With r2SCAN+rVV10, we obtain for cubic Sn₄BiSb₃ (No. 221) a formation energy of 0.0 eV per atom.